Within LDA, Ti3S4Te2 in #156 is found to have a near-Fermi-level density of states (DOS, window half-width ≈ 0.2 eV) of 0.399 states/eV per atom.
KHI2 in #140 (-1.5% biaxial strain in the (001) plane) was studied in PET-OMat-S (machine-learned potential), where its softest optical mode frequency at q = 0 (negative if unstable) equals 32.22 cm⁻¹.
Within HSE06, Co3FeCa2Si2P2 in #5 (+2.4% biaxial strain in the (001) plane) is found to have a near-Fermi-level density of states (DOS, window half-width ≈ 0.2 eV) of 0.216 states/eV per atom, an energy relative to the unstrained structure of 13.31 meV/atom and an average in-plane normal stress (+ tensile, − compressive) of 5.971 GPa.
CaAuCsTe2 in #67 was studied in r2SCAN+rVV10, where its cell volume per atom equals 38.4 A^3/atom.
Au2Pb5O8 in #139 was studied in r²SCAN (remark: without LO-TO splitting), where its highest Γ-point phonon frequency equals 533 cm⁻¹.
AlWNbTi in #99 (at 2.5 GPa) was studied in HSE06, where its softest optical mode frequency at q = 0 (negative if unstable) equals 149.3 cm⁻¹.
Within PBEsol, PtBaTe in #109 is found to have an enthalpy of formation of -1.11 eV per atom.
ZrZnCu4 in F-43m was studied in r²SCAN, where its cell volume per atom equals 13.6 A^3/atom.